Computed values

With hybrid DFT (HSE06), we obtain for Ta2N2SO [P-1] a calculated electronic band gap of 1.29 eV.